DFT results

Crystal; Space group; Method; Electron effective mass m* [m₀]
YAgNpS4; Imma, No. 74; r2SCAN+rVV10; 4.60
PuMg2H7; P41212; r2SCAN; 9.10
Ba3NpZr2O9; P-3m1; r2SCAN; 40.00
RbBaAlH6; F-43m, No. 216; r2SCAN; 0.43
Cs2AgScF6; Fm-3m; r2SCAN; 0.64
Nd2MoN4; Fddd, No. 70; r2SCAN; 0.37
Cs2Tl3F5; C2/m, No. 12; r2SCAN; 0.62
Y2RhSbO7; Imma, No. 74; r2SCAN; 0.83
InNb2F11; Ibam, No. 72; r2SCAN; 4.20
K4HCl3; Cmmm, No. 65; r2SCAN+rVV10; 0.94
Y3Sc2Ga3O12; Ia-3d; r2SCAN; 0.46
IrNb3(PO4)6; R3, No. 146; r2SCAN; 7.10
Ag2V2O7; C2/m, No. 12; r2SCAN; 2.70
C9H21CuIN3; P-1, No. 2; r2SCAN+rVV10; 2.20
Rb2AcReN4; Pmn21, No. 31; r2SCAN; 1.30
C12H8F2OS; P-1, No. 2; r2SCAN+rVV10; 5.70
ZnBeS2; P3m1, No. 156; r2SCAN; 0.52
Sr4Bi2O9; P21/c; r2SCAN; 1.00
C12H12N2O2; P21/c, No. 14; r2SCAN+rVV10; 1.70
(NH4)2Mg3(SO4)3(OH)2·2H2O; Cmc21; r2SCAN+rVV10; 0.52
RbBeInF6; P21/m, No. 11; r2SCAN; 0.73
EuAg2SnS4; I222, No. 23; r2SCAN; 0.31
PbOsCl6; C2/c; r2SCAN+rVV10; 16.00
NaCeP2O7; Pnma, No. 62; r2SCAN+U; 27.00